First-principles data

According to DFT-r2SCAN, In2AlGa3As6 (space group #1) has a calculated band gap of 0.82 eV.
At the PET-OMat-S (machine-learned potential) level, TaFeIrAl (space group #216) shows a volume of 14.4 Å³/atom.
According to MEAM (force field), 4H-SiC (space group #186) (+0.8% strain applied along the [11-20] axis) has an energy relative to the unstrained cell of 0.748 meV/atom and a uniaxial stress, positive in tension of 2.870 GPa.
According to DFT-PBEsol, TaNbCuAl3 (space group #160) (+2% strain applied along the [1-100] axis) (remark: without LO-TO splitting) has a highest zone-center phonon frequency of 531 cm-1.
At the DFT-PBEsol level, CsBiTe2 (space group #160) shows a formation energy of -0.61 eV/atom.
According to SevenNet-0 (machine-learned potential), Nb9Fe2Ru (space group #12) (+2% (001) biaxial strain) has a volume of 17.0 Å³/atom.
At the DFT-HSE06 level, LiSrP (space group #187) shows a calculated band gap of 1.44 eV.
At the DFT (LDA) level, BaMgBiH (space group #129) (remark: without LO-TO splitting) shows a highest zone-center phonon frequency of 777 cm-1.
According to DFT-r2SCAN, Ba2Lu2O5 (space group #123) (+3% (001) biaxial strain) has a strain normal to the (001) plane of -2.357 %.
According to DFT-HSE06, VRu (space group P4/nmm) has a density of states within about 0.2 eV of the Fermi level of 0.568 states/eV per atom and a mean Fermi velocity of 5.094 10⁵ m/s.
According to DFT-r2SCAN, K2SnSTe2 (space group #156) has a volume of 32.9 Å³/atom.
At the r2SCAN+D3(BJ)-ATM level, V3Nb3Pt2 (space group #25) shows a volume of 15.5 Å³/atom.
According to PET-OMat-S+D3(BJ) (machine-learned potential), CsRbAu2Te2Se4 (space group C2) (+1% uniaxial strain along [100]) has a volume of 31.5 Å³/atom.
According to DFT-r2SCAN, ScIrGa2 (space group #63) (at p = 3 GPa) has a longest distance from Ir to its first shell of neighbours of 2.932 Å and a change in volume of -2.222 %.
At the DFT-r2SCAN level, Ba3BeN2S (space group #123) shows a volume of 24.4 Å³/atom.
According to DFT-PBEsol, RbNaZnS2 (space group #15) has a static dielectric constant of 10.3.
At the DFT-r2SCAN level, K2MgH3F (space group Immm) (+2% biaxial strain in the (001) plane, other dimensions held) shows a calculated band gap of 4.06 eV.
At the PBEsol+SOC level, Ru3Ga (space group #139) shows a density of states within about 0.2 eV of the Fermi level of 1.172 states/eV per atom.
According to DFT-PBEsol, Na2YBiTe4 (space group P2/m) has an elastic Debye temperature of 186.4 K.
At the vdW-DF3-opt1 level, Nb3Mo3RuRh (space group #25) shows a density of states within about 0.2 eV of the Fermi level of 1.050 states/eV per atom.
At the DFT-HSE06 level, CuBSSe (space group #24) shows a calculated smallest direct gap of 2.583 eV.
According to r2SCAN+D3(BJ), PtSeSO8 (space group Cm) (remark: doubtful: it relaxed to a cell whose proportions differ from the given one's by over 8%) has a formation energy of -0.77 eV/atom.
According to DFT-r2SCAN, Ba2STe (space group R3m) has an energy relative to the R-3m structure of 60.90 meV/atom.
According to PBEsol+SOC, SmNi2P2 (space group #69) has a density of states within about 0.4 eV of the Fermi level of 1.631 states/eV per atom, a largest spin moment on one atom of 5.253 μB and a largest orbital moment on one atom, in size of 1.687 μB.
According to DFT-r2SCAN, Al3InNPAs2 (space group Amm2) has a density of 4.108 g/cm³, a mean distance to the nearest neighbour of 2.231 Å, a lattice constant a of 3.842 Å, a lattice constant b of 7.657 Å, a lattice constant c of 10.73 Å and a mean distance from Al to its nearest neighbour of 2.064 Å.
According to DFT-r2SCAN, K2AuCuS2 (space group #12) has a static dielectric constant of 8.9.
According to PET-OMat-S (machine-learned potential), Ti4MgC2P (space group #187) has a lowest optical phonon at the zone centre (negative if imaginary) of 105.2 cm⁻¹.
According to DFT-HSE06, Mg2CdHgTe4 (space group P3m1) (+2% biaxial strain in the (0001) plane) has a calculated band gap of 1.24 eV.
According to M11, KIrSe2 (space group R3m) has a calculated smallest direct gap of 6.392 eV.
At the DFT-PBEsol level, ZrPd2Zn (space group I4/mmm) (remark: doubtful) shows a resistivity from phonons at 300 K (in the basal plane) of 35.52 μΩ cm, a resistivity from phonons at 300 K (along c) of 64.46 μΩ cm, an electron-phonon coupling constant λ of 0.430 and an electrons' mean free path at 300 K of 23.79 nm.
According to DFT-r2SCAN, ordered MgS0.6Se0.4 (space group #8) (biaxially strained by +2.4% in the (001) plane, cell otherwise fixed) has a mean distance to the nearest neighbour of 2.512 Å, a shortest distance from Mg to its first shell of neighbours of 2.487 Å and a longest distance from Mg to its first shell of neighbours of 2.622 Å.
According to WC, AlPS3Se (space group P1) (-0.8% biaxial strain in the (001) plane) has a calculated band gap of 1.81 eV.